Computed values

Formula  Case  Method  Remark  Result
freestanding (101)-oriented ZrO$_{2}$ thin film 8 cation layers thick, cut from the ferroelectric orthorhombic Pca2_1 phase  polar axis c, with 1 HF taken up on each face per 37 Å² cell  r²SCAN+rVV10  not checked against measurements; it may have no barrier to the lower form; only metastable  vertical distance from cation layer 1 to cation layer 2, counted from the surface with positive bound charge 1.524 Å; vertical distance from cation layer 2 to cation layer 3, counted from the surface with positive bound charge 1.964 Å; vertical distance from cation layer 3 to cation layer 4, counted from the surface with positive bound charge 1.801 Å; vertical distance from cation layer 4 to cation layer 5, counted from the surface with positive bound charge 1.860 Å; vertical distance from cation layer 5 to cation layer 6, counted from the surface with positive bound charge 1.836 Å; vertical distance from cation layer 6 to cation layer 7, counted from the surface with positive bound charge 1.940 Å
slab model of the antipolar orthorhombic Pbca Hf$_{0.5}$Zr$_{0.5}$O$_{2}$ (100) surface (free-standing, 6 cation layers)  indexed on a 10.0 × 5.2 × 5.1 Å cell, Hf and Zr in alternate planes, with 1 NH3 taken up on each face per 27 Å² cell  r²SCAN+rVV10  not checked against measurements  interlayer spacing between cation layers 1 and 2 (numbered from the surface, averaged over both faces) 2.271 Å; interlayer spacing between cation layers 2 and 3 (numbered from the surface, averaged over both faces) 2.702 Å; interlayer spacing between cation layers 3 and 4 (numbered from the surface, averaged over both faces) 2.309 Å
slab model of the cubic HfO$_{2}$ (111) surface (Fm-3m, free-standing, 5 cation layers)  with 4 H2O taken up on each face per 44 Å² cell  r²SCAN+rVV10  not checked against measurements; the film left that phase as it relaxed, and what it became depends on the search  interlayer spacing between cation layers 1 and 2 (numbered from the surface, averaged over both faces) 3.043 Å; interlayer spacing between cation layers 2 and 3 (numbered from the surface, averaged over both faces) 3.010 Å